DFT results

MnCo2Ni9 in P4/mmm, #123
functional: PBEsol+DMFT
maximum dynamically screened moment of a d shell in the paramagnetic state: 3.509 Bohr magnetons
maximum instantaneous local moment of a d shell: 3.676 Bohr magnetons